DFT results

Task: estimate the DFT-PBE result for rhombohedral Zr2FeCo3 [R-3m].
Answer: density of states within about 0.2 eV of the Fermi level 1.075 states/eV per atom, spin polarisation near the Fermi level -28.05 % and largest spin moment on one atom 1.946 μB

Q: What does DFT-PBE give for trigonal Cu2CdSiO4 [P-3m1]?
A: The density of states within about 0.2 eV of the Fermi level is 0.456 states/eV per atom.

Q: What does DFT-PBE give for cubic Hf4C3N [Pm-3m] (biaxial ε_∥ = +1.6%, (001) plane)?
A: The density of states within about 0.2 eV of the Fermi level is 0.180 states/eV per atom, the energy relative to the unstrained cell is 10.95 meV/atom and the mean in-plane stress, positive in tension is 8.725 GPa.

Q: What does DFT-r2SCAN give for orthorhombic LaTiNSe2 [I2_12_12_1] (remark: doubtful)?
A: The density of states within about 0.2 eV of the Fermi level is 0.176 states/eV per atom.